When NaMgBi (P4/nmm) is calculated with PBEsol+D3(BJ)-ATM, the calculated electronic band gap is 0.30 eV.

We ran WC on ordered Hf0.25Ti0.75Si (Pm, No. 6) (-1.5% strain applied along the [100] axis) and found that its calculated electronic band gap is 0.00 eV.

Experiment gives unstrained ZnS (cubic, F-43m) a band gap of 3.68 eV (298 K). We ran HSE06@PBE on 10H-ZnS (+4.5% strain applied along the [0001] axis) and found that its calculated electronic band gap is 2.88 eV.

When SnGe3HfSiN8 (Pm, No. 6) (+1.5% strain applied along the [100] axis) is calculated with LDA, the calculated electronic band gap is 1.36 eV.

When Cd3Zn3S4Se2 (P3m1) (-3% biaxial strain in the (0001) plane) is calculated with PBE, the calculated electronic band gap is 0.52 eV.

When NiSi2 (I4/mcm, No. 140) (biaxially strained by +0.8% in the (001) plane) is calculated with r²SCAN, the calculated electronic band gap is 0.00 eV.

When SrSnCSe (R3m) (at 2 GPa) is calculated with HSE06, the calculated electronic band gap is 0.00 eV.

When unstrained InS (β, orthorhombic, Pnnm) is measured, the band gap is 2.07 eV (indirect). When InS (C2/m, No. 12) (biaxially strained by +3% in the (010) plane, cell otherwise fixed) is calculated with HSE06, the calculated electronic band gap is 1.26 eV.